Computed values

crystal	space group	theory	remark	mixing energy relative to Ta8Ru and Nb8Ru in the I4/mmm structure [meV per atom]
TaNb7Ru	Imm2	BEEF-vdW	doubtful: it includes the strain energy of another functional's geometry	5.859